Calculations on Cs3RbOBr2 [Immm] with r²SCAN yield an alloy formation enthalpy from the I4/mmm parent compounds Rb₄OBr₂ and Cs₄OBr₂ of -10.74 meV/atom.

With TPSS, we obtain for Br₂Cs₂ORb₂ [I4/mmm] (remark: doubtful: it includes the strain energy of another functional's geometry) an alloy formation enthalpy from the I4/mmm parent compounds Rb₄OBr₂ and Cs₄OBr₂ of -24.87 meV/atom.